DD-PBE0 on HSE06 geometries predicts that vanadium (V, which isn't a vacancy) on Si's site next to interstitial C in 4H-SiC (P63mc) (4H polytype, charge +1, spin 1, on the quasi-cubic site of Si, about C3v symmetry, nucleus: C with 1 C at 1.32 Å and 1 V at 1.75 Å, part of the defect, 1.75 Å from the atom with the most spin) (remark: the ground state is unsure) has an A$_{iso}$(¹³C) of -0.20 MHz, a ¹³C anisotropic hyperfine parameter b (A∥ = a + 2b) of -7.55 MHz and a N↑ − N↓ in the atom's Voronoi cell of 0.392 electrons.
PBEsol on HSE06 geometries predicts that Tc on a lattice site (TcC) in C (Fd$\bar{3}$m) (charge +1, spin 1, about Td symmetry, nucleus: C with 4 C at 1.52 to 1.55 Å, 3.93 Å from the atom with the most spin, mean of 12 alike) has an A$_{iso}$(¹³C) of 1.47 MHz, a ¹³C anisotropic hyperfine parameter b (A∥ = a + 2b) of 0.54 MHz and a N↑ − N↓ in the atom's Voronoi cell of 0.004 electrons.